DFT results

Calculations on fluorine substituting for oxygen (F_{O}) in A-lanthana (charge-state-specific ground-state geometry) with hybrid DFT (HSE06) (remark: its two charges lie on unlike sites or axes; not checked against measurements) yield a transition level (+1/−1) above Ev of 5.04 eV, a pressure coefficient of the energy separation from the VBM up to the (+1/-1) level of 15 meV/GPa and a rate of change with pressure of EC − ET for the (+1/-1) level of -10 meV/GPa.